Bi$_{2}$FeGaO$_{6}$ (P1) by r2SCAN+U, at 300 K with vibrations => r2SCAN+U volume at 300 K including vibrational effects 13.42 Å³/atom